DFT results

crystal  space group  case  functional  E_surf [J m⁻²]
tetragonal rubidium tin telluride (Rb2SnTe5)  I4/mcm  (110) slab, terminated by half a plane of Rb, with Te beneath  r²SCAN+rVV10  0.33
α-Ta5Si3  -  (101) slab, Ta-terminated, with Si beneath  DFT-r2SCAN  2.34
trigonal zirconium molybdenum oxide (ZrMo2O8)  P-3m1  (0001) slab, O-terminated, with Mo beneath  r²SCAN+rVV10  0.25
B-type Sc2O3  C2/m  (20-1) slab, O-terminated, with O and 2 Sc beneath  DFT-r2SCAN  0.85
UPd2Ge2  I4/mmm  (101) surface, ending in half a plane of U over Pd  DFT-r2SCAN  1.35
orthorhombic lanthanum rhodium sulfide (LaRhS3)  Pnma  (101) slab, S-terminated, with La beneath  DFT-r2SCAN  0.94
NH4K5Zn4Sn5S17  I-4m2  (100) surface, ending in S over 2 K, Sn and ZnS5  r²SCAN+rVV10  0.36
triclinic bismuth zinc vanadium oxide (BiZn2VO6)  P-1  (100) slab, O-terminated, with O and O beneath  DFT-r2SCAN  0.59
orthorhombic Zr-Co compound Zr3Co  Cmcm  (021) slab, Zr-terminated, with ZrCo beneath  DFT-r2SCAN  1.85
triclinic NaTbP2S6  P-1  (011) slab, S-terminated, with Na beneath  DFT-r2SCAN  0.15
cubic ordered AlSb0.75As0.25  P-43m  (210) slab, terminated by half a plane of SbAs, with Al beneath  r²SCAN+rVV10  1.07
monoclinic strontium lanthanum iodide (SrLaI4)  C2/c  (11-1) slab, I-terminated, with I and La beneath  r²SCAN+rVV10  0.41
orthorhombic barium strontium tin oxide (Ba2SrSnO)  Imma  (121) slab, BaSr-terminated, with Ba2Sn2O2 beneath  r²SCAN+rVV10  0.70
monoclinic SrTi(PO4)2  C2/m  (001) slab, terminated by half a plane of Sr, with O beneath  DFT-r2SCAN  0.80
In2GeSe4  C2/m  (110) surface, ending in Se over In  r²SCAN+rVV10  0.37
monoclinic bismuth gold oxide (Bi3AuO6)  P2/m  (110) slab, O-terminated, with O and O beneath  DFT-r2SCAN  0.41